quartz (silicon(IV) oxide) (P3221), substitutional tin on the silicon site complexed with substitutional hafnium on the silicon site, charge -1, spin 1/2, about C1 symmetry, nucleus: O with 1 Hf at 1.87 Å and 1 Sn at 1.99 Å, 1.99 Å from the atom with the most spin; DD-PBE0 on HSE06 geometries (remark: a lower, rearranged state exists); Fermi contact hyperfine coupling a_iso of ¹⁷O -11.0 MHz; anisotropic ¹⁷O hyperfine coupling constant b (A∥ = a + 2b) -1.92 MHz; ¹⁷O quadrupole coupling constant -3.00 MHz; local spin population from Voronoi analysis 0.009 electrons
corundum (aluminium oxide), oxygen self-interstitial complexed with substitutional hafnium on the aluminum site, charge 0, spin 1/2, about C1 symmetry, nucleus: O with 3 Al at 1.79 to 1.99 Å and 1 Hf at 2.00 Å, 3.77 Å from the atom with the most spin; PBEsol on HSE06 geometries (remark: this charge is never the stable one); Fermi contact hyperfine coupling a_iso of ¹⁷O -8.71 MHz; anisotropic ¹⁷O hyperfine coupling constant b (A∥ = a + 2b) -8.20 MHz; ¹⁷O quadrupole coupling constant 2.25 MHz; local spin population from Voronoi analysis 0.045 electrons
monoclinic hafnium dioxide, substitutional titanium on the hafnium site complexed with substitutional barium on the hafnium site, charge -1, spin 1/2, about C1 symmetry, nucleus: O with 3 Hf at 2.05 to 2.11 Å, 2.59 Å from the atom with the most spin; r²SCAN on HSE06 geometries (remark: this charge is never the stable one; in a test radical the isotropic part was over 25% off the all-electron value); Fermi contact hyperfine coupling a_iso of ¹⁷O -10.2 MHz; anisotropic ¹⁷O hyperfine coupling constant b (A∥ = a + 2b) -5.83 MHz
cubic yttrium(III) oxide (Ia-3), oxygen self-interstitial complexed with substitutional germanium on the yttrium site, charge 0, spin 1/2, on the Y site with 6 O at a mean 2.28 Å, about C1 symmetry, nucleus: O with 4 Y at 2.23 to 2.42 Å and 1 O at 2.53 Å, 2.53 Å from the atom with the most spin; HSE06 (remark: this charge is never the stable one); Fermi contact hyperfine coupling a_iso of ¹⁷O -17.6 MHz; anisotropic ¹⁷O hyperfine coupling constant b (A∥ = a + 2b) -9.65 MHz; ¹⁷O quadrupole coupling constant -1.02 MHz; quadrupole asymmetry parameter 0.69; local spin population from Voronoi analysis 0.053 electrons; PAW-sphere s spin population of the atom 0.003 electrons
monoclinic zirconium oxide (P21/c), substitutional platinum on the zirconium site, charge +2, spin 1, about C1 symmetry, nucleus: O with 1 Pt at 1.98 Å and 3 Zr at 2.24 to 2.45 Å, 2.94 Å from the atom with the most spin; PBEsol on HSE06 geometries (remark: a lower, rearranged state exists); Fermi contact hyperfine coupling a_iso of ¹⁷O -2.45 MHz; anisotropic ¹⁷O hyperfine coupling constant b (A∥ = a + 2b) -7.91 MHz; ¹⁷O quadrupole coupling constant -5.60 MHz; local spin population from Voronoi analysis 0.129 electrons
beta-gallia, substitutional zinc on the gallium site complexed with substitutional sulfur on the oxygen site, charge 0, spin 1/2, on the Ga site with 4 O at a mean 1.84 Å and the O site with 3 Ga at a mean 1.91 Å, about Cs symmetry, nucleus: O with 2 Ga at 1.81 to 1.87 Å and 1 Zn at 1.87 Å, 3.02 Å from the atom with the most spin, mean of 2 alike; DD-PBE0 on HSE06 geometries (remark: this charge is never the stable one); Fermi contact hyperfine coupling a_iso of ¹⁷O -8.94 MHz; anisotropic ¹⁷O hyperfine coupling constant b (A∥ = a + 2b) -6.32 MHz; ¹⁷O quadrupole coupling constant 5.92 MHz; local spin population from Voronoi analysis 0.035 electrons
hafnium zirconate (HfZrO4) (Pc), hydrogen interstitial complexed with substitutional lanthanum on the zirconium site, polar orthorhombic phase, Hf and Zr in alternate (001) planes, charge -1, spin 1/2, about C1 symmetry, nucleus: O with 2 Hf at 2.13 to 2.19 Å and 2 Zr at 2.14 to 2.18 Å, 2.18 Å from the atom with the most spin; PBEsol on HSE06 geometries (remark: this charge is never the stable one); Fermi contact hyperfine coupling a_iso of ¹⁷O 0.02 MHz; anisotropic ¹⁷O hyperfine coupling constant b (A∥ = a + 2b) -5.60 MHz; ¹⁷O quadrupole coupling constant -0.90 MHz; local spin population from Voronoi analysis 0.072 electrons
zinc monoxide (ZnO), substitutional gallium on the zinc site complexed with substitutional copper on the zinc site, charge +1, spin 1/2, about C1 symmetry, nucleus: O with 1 Cu at 1.92 Å and 3 Zn at 1.96 to 2.00 Å, 1.92 Å from the atom with the most spin; HSE06; Fermi contact hyperfine coupling a_iso of ¹⁷O -12.6 MHz; anisotropic ¹⁷O hyperfine coupling constant b (A∥ = a + 2b) -9.28 MHz; ¹⁷O quadrupole coupling constant -0.82 MHz; quadrupole asymmetry parameter 0.32; local spin population from Voronoi analysis 0.049 electrons; PAW-sphere s spin population of the atom 0.002 electrons
HfSiO4 (I41/amd), N on O's site next to Ti on Hf's site, charge 0, spin 1/2, about Cs symmetry, nucleus: O with 1 Si at 1.62 Å and 2 Hf at 2.11 to 2.26 Å, 2.84 Å from the atom with the most spin, mean of 2 alike; r²SCAN on HSE06 geometries (remark: in a test radical the isotropic part was over 25% off the all-electron value); Fermi contact hyperfine coupling a_iso of ¹⁷O -2.30 MHz; anisotropic ¹⁷O hyperfine coupling constant b (A∥ = a + 2b) -2.85 MHz
rutile GeO2 (P42/mnm), As on Ge's site next to a vacancy of Ge, charge -2, spin 1/2, about C1 symmetry, nucleus: O with 3 Ge at 1.87 to 1.91 Å, 2.67 Å from the atom with the most spin; r²SCAN on HSE06 geometries (remark: in a test radical the isotropic part was over 25% off the all-electron value); Fermi contact hyperfine coupling a_iso of ¹⁷O -3.00 MHz; anisotropic ¹⁷O hyperfine coupling constant b (A∥ = a + 2b) -4.25 MHz
antiferrodistortive strontium titanium oxide, substitutional vanadium on the titanium site, charge 0, spin 1/2, about C1 symmetry, nucleus: O with 1 V at 1.93 Å, 1 Ti at 1.96 Å and 2 Sr at 2.67 to 2.73 Å, 1.93 Å from the atom with the most spin; HSE06 (remark: some of the distortion may be the host's own); Fermi contact hyperfine coupling a_iso of ¹⁷O 2.17 MHz; anisotropic ¹⁷O hyperfine coupling constant b (A∥ = a + 2b) -5.22 MHz; ¹⁷O quadrupole coupling constant -2.35 MHz; quadrupole asymmetry parameter 0.50; local spin population from Voronoi analysis 0.023 electrons; PAW-sphere p spin population of the atom 0.010 electrons
anatase titanium(IV) oxide, substitutional zinc on the titanium site, charge -1, spin 1/2, about C2v symmetry, nucleus: O with 2 Ti at 2.07 Å and 1 Zn at 2.21 Å, with the most spin; PBEsol on HSE06 geometries (remark: this charge is never the stable one); Fermi contact hyperfine coupling a_iso of ¹⁷O -27.6 MHz; anisotropic ¹⁷O hyperfine coupling constant b (A∥ = a + 2b) -104 MHz; ¹⁷O quadrupole coupling constant -10.8 MHz; local spin population from Voronoi analysis 0.723 electrons